Computed values

orthorhombic KScSn2O6 in #25, (010) plane strained biaxially by -0.75% by PET-OMat-S (machine-learned potential) -> total energy per atom referenced to zero strain 0.966 meV atom⁻¹, avg. in-plane stress (+ = tension) -1.494 GPa